Fe₃Y₂LaSi₆ (space group C2/m, #12) / PET-OMat-S (machine-learned potential) / bulk elastic modulus 111 GPa
In₄Te₂SeS (space group R3m, #160) / PET-MAD-S 1.6+D3(BJ) (machine-learned potential) / bulk elastic modulus 28 GPa
WVN (space group Imma, #74) / PBEsol / bulk elastic modulus 290 GPa
Pb2Si3 (space group R-3m) / PET-OMAD-S (machine-learned potential) / bulk elastic modulus 51 GPa
SnIn₂GeTe₄ (space group P2/m, #10) / PBEsol / bulk elastic modulus 49 GPa
NiReNb₁₀ (space group I4/mmm, #139) / PBEsol / bulk elastic modulus 201 GPa
Al₃Ga₃As₂Sb₄ (space group P3m1, #156) / PET-MAD-S 1.6 (machine-learned potential) / bulk elastic modulus 54 GPa
Sn₂Ag₂Sr₃P₄ (space group P-3m1, #164) / PBEsol / bulk elastic modulus 50 GPa
diamond-cubic germanium (space group Fd-3m, #227) / r²SCAN / bulk elastic modulus 71 GPa [expt.: bulk modulus = 75 GPa (diamond, single crystal, adiabatic)]
SrCa2Cd3Se6 (space group C2) / PBEsol / bulk elastic modulus 57 GPa
Co₄LuLa₃Si₄ (space group I4mm, #107) / PET-OMat-S (machine-learned potential) / bulk elastic modulus 56 GPa
AuIn3As2Te2 (space group P-4m2) / PET-OMat-S (machine-learned potential) / bulk elastic modulus 44 GPa
ordered Sr₀.₇₅Ca₀.₂₅O₂ (space group P2, #3) / SevenNet-0 (machine-learned potential) / bulk elastic modulus 81 GPa
In2GaAsPSb (space group Cm) / SOGGA / bulk elastic modulus 59 GPa
Ga₂Mo₃HfC₂ (space group P3m1, #156) / PBEsol / bulk elastic modulus 196 GPa
Al₄Cu₃Ru (space group P4/mmm, #123) / HSE06 / bulk elastic modulus 133 GPa